DFT results

With LAK on r²SCAN geometries, we obtain for an O atom (bonded to 1 In and 2 Zn; to 1 In, 1 Ga and 2 Zn without the defect; 2.54 Å from the defect) at an O vacancy (charge 0; the missing O was bonded to 2 In, 1 Ga and 1 Zn; nearest metals Ga at 1.5 Å, Zn at 2.2 Å, In at 2.3 Å, In at 2.8 Å and Ga at 3.3 Å) in amorphous InGaZnO4 (cooled at 270 K/ps) (remark: such values missed their lab check; a learned potential made the glass) a nuclear quadrupole coupling constant C_Q of ¹⁷O of -3.67 MHz.